crystal	case	theory	energy difference ΔE with respect to the unstrained lattice [meV per atom]	⟨σ_∥⟩ (tension positive) [GPa]
spinel MnIn₂O₄	(001) plane strained biaxially by +0.75%	PET-OMat-S (machine-learned potential)	0.699	1.096